Within harmonic transition-state theory on r2SCAN+rVV10//rev-vdW-DF2, the elementary step NH₃* + F* → NH₂* + HF* on C49-phase TiSi₂(021) with Si termination (axis order a < c < b) (remark: the same calculation in rev-vdW-DF2 missed its lab check on barriers) is found to have a log10 of the forward rate constant in s⁻¹ (200 °C, per site at unit coverages) of 3.3, a log10 of the forward rate constant in s⁻¹ (300 °C, per site at unit coverages) of 5.0, a log10 of the forward rate constant in s⁻¹ (400 °C, per site at unit coverages) of 6.2 and a log10 of the backward rate constant in s⁻¹ (300 °C, per site at unit coverages) of 7.6.
Within r2SCAN-D4//rev-vdW-DF2, the sublimation Al2(C9H10NO)2(Me)4(s) → Al2(C9H10NO)2(Me)4(g) (C9H10NO has SMILES [O-]C1CCCc2cccnc21) (molecular crystal, space group C2, 1 formula unit per primitive cell, an ordered model of a disordered crystal) (remark: the same calculation in rev-vdW-DF2 missed its lab check on differences between like compounds) is found to have a static sublimation energy (no vibrations) of 168.5 kJ/mol, a sublimation enthalpy at 298 K (estimated as the static energy minus 2RT) of 163.6 kJ/mol and a D4 dispersion part of the static sublimation energy of 102.2 kJ/mol.
Within scalar-relativistic r2SCAN, a neutral C atom interacting with a neutral Ag atom in vacuum (lowest-energy electronic state found) is found to have a highest occupied orbital energy (1 Å apart) of -4.84 eV, a highest occupied orbital energy (1.1 Å apart) of -4.95 eV, a highest occupied orbital energy (1.2 Å apart) of -5.06 eV, a highest occupied orbital energy (1.3 Å apart) of -5.14 eV, a highest occupied orbital energy (1.4 Å apart) of -5.19 eV and a highest occupied orbital energy (1.5 Å apart) of -5.21 eV.
Ti-alloyed polar Pca2₁ HfO₂ with Ti on 9.38% of cation sites (fully relaxed at zero stress, one Hf₂₉Ti₃O₆₄ special quasirandom structure, uniform switching path that exchanges the polar and spacer layers) was studied in r2SCAN+rVV10, where its mean travel of the anions relative to the cations equals 0.552 Å and its effective charge of an anion over its travel equals -1.94 e.
Co on Zn's site in wurtzite ZnO (P63mc) (charge +1, spin 2, about Cs symmetry, nucleus: Zn with 4 O at 1.96 to 2.02 Å, 3.24 Å from the atom with the most spin) was studied in PBEsol on HSE06 geometries (remark: not a gapped ground state in this method), where its quadrupole coupling eQVzz/h of ⁶⁷Zn equals 10.9 MHz and its net spin on the atom (in its Voronoi cell) equals 0.011 electrons.
N₂H₄ on an initially clean (111) surface of CoSi₂, topmost layers Si-Co-Si (coverage 0.91 × 10¹⁴ cm⁻², molecular state) was studied in RPBE (remark: not checked against measurements), where its adsorption energy (negative if bound) equals -0.76 eV.
Within HSE06 (relaxed in HSE06), Cl on O's site in amorphous Ga2O3 (remark: a learned potential made the glass; not checked against measurements) is found to have a standard deviation over sites of the transition level (+1/-1) of 0.20 eV.
The recoil ejection of Ge from the surface of clean Si₀.₅Ge₀.₅(100) p(2x2) slab with tilted dimers (kick along the outward normal to the Ge atom, which has 1 Ge-Ge and 2 Ge-Si bonds to the surface and lies 0.01 Å below the highest atom, 1.22 nm² cell at 0 K, one trajectory after a recoil of 7.778 eV) was studied in r2SCAN molecular dynamics, where its greatest force pulling the Ge back equals 3.32 eV/Å, its rise of the Ge at the greatest force equals 1.12 Å, its angle of its flight from the normal (as the Ge comes clear) equals 54 degrees, its kinetic energy of its lateral motion (as the Ge comes clear) equals 0.58 eV, its kinetic energy of the slab (as the Ge comes clear) equals 0.62 eV and its largest displacement in the slab (as the Ge comes clear) equals 0.88 Å.
the aqueous cleavage of the Sb-O bond of Sb(OH)2-OSb(OH)2 (a cluster model of the native oxide of a III-V compound of Sb) by HF (1 M etchant, 3 more waters treated explicitly, associative channel) was studied in r2SCAN-D4/SMD//B3LYP-D4 (remark: this method missed its lab check), where its Gibbs energy of the reactant complex relative to the separated reactants (25 °C) equals 9.3 kJ/mol, its Gibbs energy of the first intermediate relative to the separated reactants (adduct, 25 °C) equals 18.8 kJ/mol, its Gibbs energy of the second transition state relative to the separated reactants (2 H transfers, 25 °C) equals 18.5 kJ/mol, its Gibbs energy of the second intermediate relative to the separated reactants (adduct, 25 °C) equals -2.6 kJ/mol and its Gibbs energy of the product complex relative to the separated reactants (25 °C) equals -1.4 kJ/mol.
Ga_As in zinc-blende GaAs (charge -1, spin 1/2, about C3v symmetry, nucleus: As with 4 Ga at 2.45 to 2.46 Å, 4.1 Å from the atom with the most spin, mean of 3 alike) was studied in r2SCAN on HSE06 geometries, where its quadrupole coupling eQVzz/h of ⁷⁵As equals 15.3 MHz and its net spin on the atom (in its Voronoi cell) equals 0.044 electrons.
Within DFT (PBEsol), the Σ9 (114)[1-10] symmetric tilt grain boundary in bcc Mo (extension normal to the interface at 0 K, in-plane cell vectors frozen, 36-site bicrystal, minimum width 4.5 Å, interfaces 14 Å apart, 520 eV kinetic energy cutoff, strain relative to the solute-free bicrystal length, tensile stress positive) (remark: not fully relaxed) is found to have a normal stress (at 14.25% strain) of 17.3 GPa and a normal stress (at 15% strain) of 14.3 GPa.
The reaction Hf(NMe2)4 → Hf(NMe2)3* + NMe2* (Hf(NMe2)4 = tetrakis(dimethylamido)hafnium) at a full inhibitor layer of aniline (bound by aniline + OH* → C6H6N* + H2O; 4.2 per nm²) on Cu₂O(100) with a bridging OH density of 5.6 nm⁻², as a model of the native oxide on Cu (1.43 nm² supercell, gas pressure 10 Pa) was studied in transition-state theory on optB88-vdW//r2SCAN+rVV10 (remark: not checked against measurements; from a constrained structure, not a true saddle; the final products' energy is unknown; with estimated vibrations), where its log10 of the net rate per site in s⁻¹, ignoring competing reactions (150 °C) equals -61.8, its log10 of the net rate per site in s⁻¹, ignoring competing reactions (250 °C) equals -51.0 and its log10 of the net rate per site in s⁻¹, ignoring competing reactions (350 °C) equals -43.7.
Within ωB97M-V/C-PCM//B3LYP-D4, the Si–O bond-breaking reaction with two HF in aqueous etching of SiO₂, modeled by the Si(OH)₂F-OSi(OH)₃ cluster (microsolvated by 3 additional H2O, c(preassociated etchant) = 1 mol/L, competing associative path, not the lowest path found) (remark: this method missed its lab check) is found to have a Gibbs energy barrier at 25 °C (largest rise from the reactants or any minimum reached first) of 55.4 kJ/mol.
The reaction O-[C5H13O2Si]* + Hf(NMe2)4 → O-Hf(NMe2)3* + [C5H13O2Si]NMe2 (Hf(NMe2)4 = tetrakis(dimethylamido)hafnium) at a full inhibitor layer of trimethoxy(propyl)silane (bound by Si(nPr)(OMe)3 + H* → SiC5H13O2* + CH4O; 1.6 per nm²) on OH-terminated amorphous Ta₂O₅ (4.7 OH nm⁻²) (1.27 nm² supercell, gas pressure 10 Pa) was studied in transition-state theory on rev-vdW-DF2//r2SCAN+rVV10 (remark: not checked against measurements; an unconfirmed saddle; one patch of a glass that a learned potential made; other bonds change too; the separated products may be too high; the slab has a lower form; with estimated vibrations), where its log10 of the net rate per site in s⁻¹, ignoring competing reactions (150 °C) equals -23.5, its log10 of the net rate per site in s⁻¹, ignoring competing reactions (250 °C) equals -20.3 and its log10 of the net rate per site in s⁻¹, ignoring competing reactions (350 °C) equals -18.1.
Within r2SCAN+rVV10, SiHMe3 adsorbed on amorphous InGaZnO4 with 6.9 OH per nm² (coverage 0.86 × 10¹⁴ cm⁻², molecular state) (remark: one small patch, and a learned potential made the glass; the surface is metastable, as it has a lower form) is found to have a deformation energy of the surface of 0.03 eV, a deformation energy of the adsorbate of 0.01 eV, an interaction energy of the deformed adsorbate and surface of -0.63 eV and a nonlocal dispersion term of the adsorption energy of -0.29 eV.
the aqueous equilibrium [Hf(OH)6]²⁻ + C4H6O6 ⇌ [Hf(C4H3O6)(OH)3(H2O)]²⁻ + 2 H2O (ligand, in any protonation state: L-tartrate) was studied in r2SCAN-D4/SMD//B3LYP-D4 with no outer waters (remark: not checked against measurements, and ωB97M-V/SMD's mean absolute error on binding constants is 8.1 log units), where its log10 of the equilibrium constant at 25 °C equals 23.8.
Within B2GP-PLYP-D3(BJ)//ωB97X-D3(BJ), the gas-phase dissociation SiHFClI → SiFClI + H (remark: not checked against measurements) is found to have a bond dissociation energy at 0 K of 3.76 eV.
gaseous Ta(NH2)2 (name: diamidotantalum) was studied in PBE0-D3(BJ)//ωB97X-D3(BJ) (remark: not checked against measurements; a ground state's spin is unsure), where its adiabatic ionization energy equals 6.23 eV.
The reaction HfCl4 → HfCl3* + Cl* at a full inhibitor layer of acetylacetone (enol) (bound by Hacac → C5H7O2* + ½ H2; 2.5 per nm²), less one molecule per cell, on clean Ru(0001) (1.57 nm² supercell, gas pressure 10 Pa) was studied in transition-state theory on optB88-vdW//r2SCAN+rVV10 (remark: not checked against measurements; with estimated vibrations), where its log10 of the net rate per site in s⁻¹, ignoring competing reactions (150 °C) equals 4.2, its log10 of the net rate per site in s⁻¹, ignoring competing reactions (250 °C) equals 4.1 and its log10 of the net rate per site in s⁻¹, ignoring competing reactions (350 °C) equals 2.8.
e + SbH₂(NCO) → H + SbH(NCO)+ + 2e (dissociative ionization, gas phase) was studied in ωB97M-V//ωB97X-D3(BJ) (remark: not checked against measurements), where its thermochemical threshold energy at 0 K equals 10.95 eV.
Within LAK + a wind-force scattering model, the vacancy-mediated Si self-diffusion jump in orthorhombic ZrSi (Cmcm) (hop length 2.44 Å, hop vector (0, -0.16, -0.5) in units of the lattice vectors a, b, c) (remark: the same calculation in r2SCAN missed its lab check; its sign is often wrong in transition metals) is found to have an electron-wind coefficient K, the wind's effective charge times the resistivity (negative if pushed along the electron flow) (current along the jump) of -93 μΩ cm.
a parallel bilayer of PtS2 on GaS sliding from AbbA BcA to AbbA CaB stacking (sites lettered from the bottom, anions in capitals, strained to a common lattice) was studied in r2SCAN+rVV10 (remark: not checked against measurements; the shear stress is rough), where its peak interlayer shear stress (out of AbbA BcA stacking) equals 405 MPa.
Within HSE06-D3(BJ)//r2SCAN+rVV10, the reaction C3H9Si* + H2 → C3H10Si + H* at a full inhibitor layer of (dimethylamino)trimethylsilane (bound by SiMe3(NMe2) + H* → SiC3H9* + C2H7N; 2.7 per nm²) on amorphous WO3 with 4.1 OH per nm² (a model of tungsten's native oxide) (1.46 nm² cell) (remark: r2SCAN+rVV10 missed its lab check on layers' densities and losses; a higher saddle may lie on the way; one patch of a glass that a learned potential made) is found to have an activation barrier (from the adsorbed state) of 2.31 eV and a transition-state energy (relative to the separated reactants) of 2.21 eV.
the aqueous cleavage of the Si-O bond of Si(OH)3-OSO2OH (a cluster model of SiO2 in sulfuric acid) by H3PO4 (1 M etchant, 3 more waters treated explicitly, associative channel) was studied in ωB97M-V/SMD//B3LYP-D4 (remark: this method missed its lab check), where its Gibbs energy barrier at 25 °C (largest rise from the reactants or any minimum reached first) equals 36.5 kJ/mol and its log10 of the Eyring rate per bond in s⁻¹ (25 °C, 1 mol/L of etchant) equals 6.4.